zincblende BP (F-43m, no. 216), germanium atom occupying a boron lattice site (Ge_B), net charge +1 per defect, number density 1 x 10^20/cm^3, scattering by free charge carriers excluded; r²SCAN + T-matrix and Boltzmann transport (remark: this method missed its lab check on dopants that give free carriers); reduction in lattice thermal conductivity at room temperature 64 %; extra thermal resistivity at room temperature 3.8 m K/kW
cubic BN (F-43m, no. 216), phosphorus atom occupying a nitrogen lattice site (P_N), charge q = 0, n_def = 1×10²⁰ cm⁻³; PBEsol (partly with r²SCAN force constants) + T-matrix and Boltzmann transport (remark: the same calculation in r2SCAN missed its lab check); reduction in lattice thermal conductivity at room temperature 39 %; extra thermal resistivity at room temperature 0.74 m K/kW
3C-SiC, vacancy on C's site, net charge +2 per defect, number density 1 x 10^20/cm^3, scattering by free charge carriers excluded; r²SCAN + T-matrix and Boltzmann transport (remark: this method missed its lab check on dopants that give free carriers; the defect's scattering is probably a little low; may not be converged in the phonon mesh; a lower structure may have been missed; this charge state may not be the stable one); reduction in lattice thermal conductivity at room temperature 54 %; extra thermal resistivity at room temperature 2.3 m K/kW
ZnInGaO4 (R3m), Be on In's site, ordered model, charge -1, Be relaxed off the site, no free-carrier scattering, 1e20 defects/cm³, averaged over directions; HSE06 (partly with r²SCAN force constants) + T-matrix and Boltzmann transport (remark: the same calculation in r2SCAN missed its lab check on dopants that give free carriers; the defect's scattering is probably a little low; the real, disordered material conducts heat much less well; probably a little high, from the phonon mesh); reduction in lattice thermal conductivity at room temperature 18 %; extra thermal resistivity at room temperature 8.5 m K/kW
β-Si3N4 (P63/m, no. 176), antimony atom occupying a silicon lattice site (Sb_Si), defect charge -1, off-center Sb resembling an interstitial next to a vacancy, scattering by free carriers excluded, 1e20 defects per cm³, mean over crystal directions; HSE06 (partly with r²SCAN force constants) + T-matrix and Boltzmann transport (remark: the same calculation in r2SCAN missed its lab check on dopants that give free carriers; the defect's scattering is probably a little low; this method makes the pure crystal's conductivity far too high; a defect's relative effect may be much too large); reduction in lattice thermal conductivity at room temperature 69 %
AlN, iron interstitial (Fe_i), orientation-averaged, defect charge +1, spin moment 3 μ_B, concentration 1·10²⁰ cm⁻³, neglecting scattering by free electrons and holes; HSE06 (partly with r²SCAN force constants) + T-matrix and Boltzmann transport (remark: the same calculation in r2SCAN missed its lab check on dopants that give free carriers; the defect's scattering is probably a little low; leaves out scattering by the defect's spin or reorientation); reduction in lattice thermal conductivity at room temperature 56 %; extra thermal resistivity at room temperature 3.7 m K/kW
monoclinic HfO2 (P21/c), As on O's site, threefold O site, charge -1, As relaxed off the site, no free-carrier scattering, 1e20 defects/cm³, averaged over directions; PBEsol (partly with r²SCAN force constants) + T-matrix and Boltzmann transport (remark: the same calculation in r2SCAN missed its lab check on dopants that give free carriers; the defect's scattering is probably a little low; the host's anharmonic force constants fit less well than usual); reduction in lattice thermal conductivity at room temperature 27 %; extra thermal resistivity at room temperature 29 m K/kW
B3 AlP, oxygen interstitial (O_i), charge q = 0, n_def = 1×10²⁰ cm⁻³; r²SCAN + T-matrix and Boltzmann transport (remark: this method missed its lab check; may not be converged in the phonon mesh; rough, as an atom is too loosely held to be harmonic; its structure depends on the supercell's size); reduction in lattice thermal conductivity at room temperature 44 %; extra thermal resistivity at room temperature 7.4 m K/kW
InP, nickel interstitial (Ni_i), charge q = 0, n_def = 1×10²⁰ cm⁻³; HSE06 (partly with r²SCAN force constants) + T-matrix and Boltzmann transport (remark: the same calculation in r2SCAN missed its lab check; rough, as an atom is too loosely held to be harmonic); reduction in lattice thermal conductivity at room temperature 70 %; extra thermal resistivity at room temperature 32 m K/kW
GaP, antimony atom occupying a gallium lattice site (Sb_Ga), net charge +2 per defect, number density 1 x 10^20/cm^3, scattering by free charge carriers excluded; PBEsol (partly with r²SCAN force constants) + T-matrix and Boltzmann transport (remark: the same calculation in r2SCAN missed its lab check on dopants that give free carriers; the defect's scattering is probably a little low); reduction in lattice thermal conductivity at room temperature 45 %; extra thermal resistivity at room temperature 8.3 m K/kW
ZnO, lanthanum atom occupying a zinc lattice site (La_Zn), defects of charge +1 at 1×10²⁰ cm⁻³, no scattering by free electrons or holes, mean over crystal directions; HSE06 (partly with r²SCAN force constants) + T-matrix and Boltzmann transport (remark: the same calculation in r2SCAN missed its lab check on dopants that give free carriers; the defect's scattering is probably a little low); reduction in lattice thermal conductivity at room temperature 47 %; extra thermal resistivity at room temperature 16 m K/kW
GaAs, nickel interstitial (Ni_i), charge q = 0, n_def = 1×10²⁰ cm⁻³; r²SCAN + T-matrix and Boltzmann transport (remark: this method missed its lab check); reduction in lattice thermal conductivity at room temperature 42 %; extra thermal resistivity at room temperature 17 m K/kW
MgO, boron atom occupying a magnesium lattice site (B_Mg), charge state 0, 1 unpaired spin, B displaced from the lattice site, defect density 1e20 cm⁻³; r²SCAN + T-matrix and Boltzmann transport (remark: this method missed its lab check; leaves out scattering by the defect's spin or reorientation); reduction in lattice thermal conductivity at room temperature 25 %; extra thermal resistivity at room temperature 6.2 m K/kW
β-Ga2O3, chromium atom occupying a gallium lattice site (Cr_Ga), neutral defect with 3 unpaired electrons on the octahedrally coordinated Ga site, at 1×10²⁰ cm⁻³, orientation-averaged; r²SCAN + T-matrix and Boltzmann transport (remark: this method missed its lab check; leaves out scattering by the defect's spin or reorientation; probably a little high, from the phonon mesh); reduction in lattice thermal conductivity at room temperature 2.5 %; extra thermal resistivity at room temperature 1.4 m K/kW
argutite (GeO2), silicon atom occupying a germanium lattice site (Si_Ge), isotropic average, with 1e20 neutral defects per cm³; PBEsol (partly with r²SCAN force constants) + T-matrix and Boltzmann transport (remark: the same calculation in r2SCAN missed its lab check); reduction in lattice thermal conductivity at room temperature 7.6 %; extra thermal resistivity at room temperature 1.8 m K/kW
wurtzite GaN (P63mc), Sb on Ga's site, charge +2, no free-carrier scattering, 1e20 defects/cm³, averaged over directions; PBEsol (partly with r²SCAN force constants) + T-matrix and Boltzmann transport (remark: the same calculation in r2SCAN missed its lab check on dopants that give free carriers; the defect's scattering is probably a little low); reduction in lattice thermal conductivity at room temperature 37 %; extra thermal resistivity at room temperature 2.6 m K/kW
C (Fd-3m), In on C's site, charge +1, 2 unpaired electrons, no free-carrier scattering, 1e20 defects/cm³; PBEsol (partly with r²SCAN force constants) + T-matrix and Boltzmann transport (remark: the same calculation in r2SCAN missed its lab check on dopants that give free carriers; leaves out scattering by the defect's spin or reorientation; rough, as its spin state depends on the k-points); reduction in lattice thermal conductivity at room temperature 84 %; extra thermal resistivity at room temperature 2.4 m K/kW
cubic BAs (F-43m), P on B's site, neutral, 1e20 defects/cm³; PBEsol (partly with r²SCAN force constants) + T-matrix and Boltzmann transport (remark: the same calculation in r2SCAN missed its lab check; rough, as its electronic state depends on the k-points; the force constants are rough); reduction in lattice thermal conductivity at room temperature 92 %; extra thermal resistivity at room temperature 8.9 m K/kW
zinc-blende InAs (F-43m), Ge on In's site, charge +1, no free-carrier scattering, 1e20 defects/cm³; HSE06 (partly with r²SCAN force constants) + T-matrix and Boltzmann transport (remark: the same calculation in r2SCAN missed its lab check on dopants that give free carriers; the defect's scattering is probably a little low); reduction in lattice thermal conductivity at room temperature 21 %; extra thermal resistivity at room temperature 9.7 m K/kW
zinc-blende AlAs (F-43m), vacancy on As's site, charge +3, no free-carrier scattering, 1e20 defects/cm³; PBEsol (partly with r²SCAN force constants) + T-matrix and Boltzmann transport (remark: the same calculation in r2SCAN missed its lab check on dopants that give free carriers; the defect's scattering is probably a little low; a lower structure may have been missed; this charge state may not be the stable one); reduction in lattice thermal conductivity at room temperature 74 %; extra thermal resistivity at room temperature 40 m K/kW
Ge, substitutional cadmium (Cd_Ge), net charge -2 per defect, number density 1 x 10^20/cm^3, scattering by free charge carriers excluded; r²SCAN + T-matrix and Boltzmann transport (remark: this method missed its lab check on dopants that give free carriers); reduction in lattice thermal conductivity at room temperature 40 %; extra thermal resistivity at room temperature 11 m K/kW
rutile SnO2 (P42/mnm, no. 136), gold atom occupying a tin lattice site (Au_Sn), defects of charge +1 at 1×10²⁰ cm⁻³, no scattering by free electrons or holes, mean over crystal directions; HSE06 (partly with r²SCAN force constants) + T-matrix and Boltzmann transport (remark: the same calculation in r2SCAN missed its lab check on dopants that give free carriers; the defect's scattering is probably a little low); reduction in lattice thermal conductivity at room temperature 15 %; extra thermal resistivity at room temperature 3.6 m K/kW
diamond cubic Si (Fd-3m), Co on Si's site, charge +1, no free-carrier scattering, 1e20 defects/cm³; r²SCAN + T-matrix and Boltzmann transport (remark: this method missed its lab check on dopants that give free carriers); reduction in lattice thermal conductivity at room temperature 45 %; extra thermal resistivity at room temperature 4.9 m K/kW
c-In2O3, palladium atom occupying an indium lattice site (Pd_In), In site with S6 symmetry, charge state +1, free-carrier scattering neglected, defect concentration 1 × 10²⁰ cm⁻³; r²SCAN + T-matrix and Boltzmann transport (remark: this method missed its lab check on dopants that give free carriers; the defect's scattering is probably a little low); reduction in lattice thermal conductivity at room temperature 5.1 %; extra thermal resistivity at room temperature 4.0 m K/kW
alpha-Al2O3 (R-3c), As on Al's site, neutral, 1e20 defects/cm³, averaged over directions; HSE06 (partly with r²SCAN force constants) + T-matrix and Boltzmann transport (remark: the same calculation in r2SCAN missed its lab check); reduction in lattice thermal conductivity at room temperature 25 %; extra thermal resistivity at room temperature 8.9 m K/kW
wurtzite BeO, magnesium atom occupying a beryllium lattice site (Mg_Be), isotropic average, with 1e20 neutral defects per cm³; HSE06 (partly with r²SCAN force constants) + T-matrix and Boltzmann transport (remark: the same calculation in r2SCAN missed its lab check); reduction in lattice thermal conductivity at room temperature 45 %; extra thermal resistivity at room temperature 2.1 m K/kW
zincblende GeSi, nitrogen atom occupying a germanium lattice site (N_Ge), ordered model, q = -1, N relaxed off-site, without phonon–carrier scattering, n_def = 1×10²⁰ cm⁻³; r²SCAN + T-matrix and Boltzmann transport (remark: this method missed its lab check on dopants that give free carriers; the real, disordered material conducts heat much less well; its structure depends on the supercell's size); reduction in lattice thermal conductivity at room temperature 77 %; extra thermal resistivity at room temperature 26 m K/kW